Calculated properties

- CGe4Si5 (space group Imm2), biaxial ε_∥ = +0.5%, (001) plane: GFN1-xTB (tight binding) minimum optical phonon frequency ω_min at the Γ point (imaginary modes negative) 72.14 cm^-1
- As2GaIn2Sb (space group Imm2): PET-OMat-S (machine-learned potential) minimum optical phonon frequency ω_min at the Γ point (imaginary modes negative) 52.31 cm^-1
- Au3PdSn4 (space group P-3m1): MACE-MPA-0 (machine-learned potential) minimum optical phonon frequency ω_min at the Γ point (imaginary modes negative) 37.88 cm^-1
- C5Hf4Ta (space group R-3m): PET-OMAD-S (machine-learned potential) minimum optical phonon frequency ω_min at the Γ point (imaginary modes negative) 82.95 cm^-1
- AlAs3GaIn (space group P3m1): PBE minimum optical phonon frequency ω_min at the Γ point (imaginary modes negative) 44.81 cm^-1
- NbWCN (space group Pmm2), -4.5% biaxial strain in the (010) plane: r2SCAN minimum optical phonon frequency ω_min at the Γ point (imaginary modes negative) 216.9 cm^-1
- CuPt-ordered In2PAs (space group R3m): SevenNet-l3i5 (machine-learned potential) minimum optical phonon frequency ω_min at the Γ point (imaginary modes negative) 52.42 cm^-1
- InTeTl (space group Pnma): PET-MAD-S 1.6 (machine-learned potential) (remark: doubtful: it relaxed to a cell whose proportions differ from the given one's by over 8%) minimum optical phonon frequency ω_min at the Γ point (imaginary modes negative) -32.45 cm^-1
- zinc silicon nitride (space group R3m), -3% biaxial strain parallel to (0001), zero out-of-plane strain: PBE minimum optical phonon frequency ω_min at the Γ point (imaginary modes negative) 157.9 cm^-1
- O4SbSc (space group Cmmm): PBE minimum optical phonon frequency ω_min at the Γ point (imaginary modes negative) 119.0 cm^-1, one-third of the trace of the high-frequency dielectric tensor 4.574
- 2H-aluminium nitride, biaxial ε_∥ = -1%, (0001) plane: PBE minimum optical phonon frequency ω_min at the Γ point (imaginary modes negative) 232.2 cm^-1, one-third of the trace of the high-frequency dielectric tensor 4.539; vs experiment: unstrained AlN (P63mc): electronic permittivity = 4.6
- AlGaLu2O6 (space group R3): PBE minimum optical phonon frequency ω_min at the Γ point (imaginary modes negative) 120.1 cm^-1, one-third of the trace of the high-frequency dielectric tensor 4.077
- Lu2InGaO6 (space group P-3m1), on the lattice of Sc2InGaO6: PBEsol minimum optical phonon frequency ω_min at the Γ point (imaginary modes negative) -195.4 cm^-1, one-third of the trace of the high-frequency dielectric tensor 4.752, long-wavelength index of refraction (isotropic average) 2.180
- CoHf2 (space group Fm-3m): SevenNet-0 (machine-learned potential) minimum optical phonon frequency ω_min at the Γ point (imaginary modes negative) 93.24 cm^-1
- molybdenum(IV) telluride, 2D sheet, -0.5% in-plane biaxial strain: LDA minimum optical phonon frequency ω_min at the Γ point (imaginary modes negative) 120.2 cm^-1
- FeLa2MoSi2 (space group P-4m2): SevenNet-0 (machine-learned potential) minimum optical phonon frequency ω_min at the Γ point (imaginary modes negative) 75.16 cm^-1
- copper aluminium ditelluride (space group R-3m): SevenNet-l3i5 (machine-learned potential) minimum optical phonon frequency ω_min at the Γ point (imaginary modes negative) 41.75 cm^-1
- SeSn3Te2 (space group P-3m1), in the Pb3SeTe2 lattice: PBEsol minimum optical phonon frequency ω_min at the Γ point (imaginary modes negative) -50.03 cm^-1
- AlBN2 (space group R3m), under 10 GPa pressure: PBEsol minimum optical phonon frequency ω_min at the Γ point (imaginary modes negative) 298.7 cm^-1, one-third of the trace of the high-frequency dielectric tensor 4.833, long-wavelength index of refraction (isotropic average) 2.199, extraordinary minus ordinary refractive index -0.004
- hexagonal close-packed iridium: MACE-MPA-0 (machine-learned potential) minimum optical phonon frequency ω_min at the Γ point (imaginary modes negative) 99.84 cm^-1
- tetragonal SiS2 (space group I-42d), +0.75% biaxial strain in the (001) plane: PBE+D3(BJ) minimum optical phonon frequency ω_min at the Γ point (imaginary modes negative) 131.6 cm^-1
- pyrite-type SnO2 (space group Pa-3): PBE minimum optical phonon frequency ω_min at the Γ point (imaginary modes negative) 99.65 cm^-1
- trigonal tellurium (space group P3221), +1.6% biaxial strain parallel to (0001), zero out-of-plane strain: rev-vdW-DF2 minimum optical phonon frequency ω_min at the Γ point (imaginary modes negative) 81.10 cm^-1
- hcp copper (space group P63/mmc): MACE-MPA-0 (machine-learned potential) minimum optical phonon frequency ω_min at the Γ point (imaginary modes negative) 105.1 cm^-1